{"formula": "silicon", "case": "complex of substitutional Au and substitutional Sb, q = +1, S = 1/2, approximate Cs symmetry", "xc": "HSE06", "remark": "the ground state is unsure", "net spin on all the Au atoms [electrons]": 0.17, "net spin on all the Sb atoms [electrons]": 0.01, "net spin on all the Si atoms [electrons]": 0.81}